Simulation summary

Within PBEsol, MgAuCaSi2 (space group I-4m2, tetragonal) is found to have an electronic density of states near the Fermi level (within about 0.2 eV) of 0.213 states/eV per atom, a Hill shear modulus of 49.04 GPa, a Young's modulus E in the Hill approximation of 122.2 GPa, a C11 of 135.3 GPa, a C12 of 43.15 GPa and a C13 of 49.84 GPa.
Within SCAN+rVV10, Zn2PdTi (space group F-43m, cubic) is found to have an electronic density of states near the Fermi level (within about 0.2 eV) of 0.437 states/eV per atom and an average Fermi velocity of 3.374 10⁵ m/s.
Within LDA, NbTa2HfC4 (space group Pmmm, orthorhombic) (constrained to the VTa2NbC4 lattice) is found to have an electronic density of states near the Fermi level (within about 0.2 eV) of 0.296 states/eV per atom.
InSn3Au2 (space group P-6m2, hexagonal) was studied in r2SCAN+SOC, where its electronic density of states near the Fermi level (within about 0.2 eV) equals 0.484 states/eV per atom.
Within r2SCAN+rVV10, Au4MnHf (space group C2/m, monoclinic) (shear strain of +3% between the [010] and [100] directions) is found to have an electronic density of states near the Fermi level (within about 0.2 eV) of 0.314 states/eV per atom, an electron spin polarization in an energy window around E_F of 22.50 %, a maximum atom-resolved spin moment of 4.327 Bohr magnetons, an E_strained − E_unstrained of 3.765 meV atom⁻¹ and a shearing stress of 2.285 GPa.
Sc2PBi (space group P63/mmc, hexagonal) (+1% equibiaxial strain in (11-20)) was studied in PBEsol, where its electronic density of states near the Fermi level (within about 0.2 eV) equals 0.655 states/eV per atom, its E_strained − E_unstrained equals 0.545 meV atom⁻¹ and its mean in-plane stress σ_∥ (positive = tensile) equals 0.553 GPa.
MgCdPd3Si (space group R3m) (+0.8% uniaxial strain along [1-100]) was studied in HSE06, where its electronic density of states near the Fermi level (within about 0.2 eV) equals 0.148 states/eV per atom, its E_strained − E_unstrained equals 0.461 meV atom⁻¹ and its uniaxial stress σ (positive in tension) equals 1.151 GPa.
NbW4Ta2 (space group R-3m, rhombohedral) was studied in optB88-vdW (remark: doubtful: the average over energy may be far from the value at the Fermi level itself, and can even change the other way), where its electronic density of states near the Fermi level (within about 0.2 eV) equals 0.549 states/eV per atom.